Simulation summary

r2SCAN+U gives the (111) surface of Sr2SnVO6 [P21/c] (ending in O (out of 4 O) over 3 O (out of 4 O) and O) a surface energy of 1.05 J/m2. r²SCAN predicts that the (100) surface of Sr2Sn [Pnma] (ending in Sr over Sr) has a surface energy of 0.68 J/m2. r²SCAN predicts that the (10-10) surface of Sc2Fe3Al [P63/mmc] (ending in Sc2Fe over 2 Fe) has a surface energy of 1.87 J/m2. r2SCAN+rVV10 gives PrTlTe2(0001) [R-3m] (terminated by half a layer of Tl over Te) a surface energy of 0.31 J/m2. r²SCAN predicts that Bi5La3O12(100) [I-43m] (terminated by half a layer of La2Bi4 over Bi) has a surface energy of 0.77 J/m2. r²SCAN gives the (110) surface of TmRh3C [Pm-3m] (ending in half a plane of Rh over TmRhC) a surface energy of 2.09 J/m2. r²SCAN gives the (100) surface of Sc2RuAu [P4/mmm] (ending in half a plane of RuAu over 2 Sc) a surface energy of 1.81 J/m2. r²SCAN predicts that hexagonal Ti5Si3(10-10) (terminated by Si over Ti) has a surface energy of 2.28 J/m2. r2SCAN+rVV10 predicts that Tl2Cs3Cl9(01-12) [R-3c] (terminated by half a layer of CsCl over 2 Cl) has a surface energy of 0.29 J/m2. r²SCAN gives ZrCu2Te2S(100) [C2/m] (terminated by Cu over TeS) a surface energy of 0.24 J/m2. r2SCAN+U gives WLa3O7(12-1) [P21/m] (terminated by half a layer of O over O and O) a surface energy of 0.83 J/m2. r2SCAN+rVV10 predicts that Zn2TeSe(010) [Cm] (terminated by Zn2TeSe over Zn2TeSe) has a surface energy of 0.46 J/m2. r²SCAN predicts that alpha-ZnP2O6(010) [C2/c] (terminated by 2 O over Zn) has a surface energy of 0.86 J/m2. r²SCAN predicts that 6H-ZnSe(10-10) (terminated by half a layer of ZnSe over ZnSe) has a surface energy of 0.65 J/m2. In experiments on ZnSe (F-43m), the surface energy is 0.6 J/m² ((110) face, fracture energy, fracture experiments). r2SCAN+U predicts that VAgP2O7(001) [P21/c] (terminated by 2 O over P2O, 2 O and O) has a surface energy of 1.15 J/m2. r²SCAN predicts that the (110) surface of PtSbSe [P213] (ending in Se over Pt2SbSe) has a surface energy of 0.65 J/m2.